Computed values

[r²SCAN molecular dynamics] Si(100)-(2×1):F with one F per dimer Si atom, one impact of a neutral 25 eV Xe atom, normal incidence at 0 K, aimed 0.1 Å off the highest Si, the path missing an F 1.5 Å above the top by 0.59 Å and a top-level Si by 0.10 Å, when the force on the projectile is largest (remark: one trajectory, not a mean): instantaneous force on the projectile = 12.1 eV/Å, internuclear distance between the projectile and the closest F atom = 1.98 Å, projectile depth below the topmost host atom (negative if above) = -3.05 Å, projectile KE = 18.24 eV